Compound & System & Theory & Remark & O K-edge XANES peak height (absolute cross section, peak 1 of 3) [Mb] & Peak absorption cross section at the oxygen K edge (2nd peak out of 3) [Mb] & Maximum cross-section of the 3rd of 3 peaks in the O K-edge absorption spectrum [Mb] \\
\hline
amorphous InGaZnO4 of low density (5.24 g/cm³) & O atom (neighbours Ga at 1.82 Å (which has 4 O), Ga at 1.85 Å (4 O), In at 2.29 Å (5 O)), defect-free, quenched sample 3, 1 eV broadening, energy scale calibrated to ZnO's measured peak & r²SCAN with half a core hole & not checked against measurements; a learned potential made the glass & 0.88 & 1.18 & 0.43 \\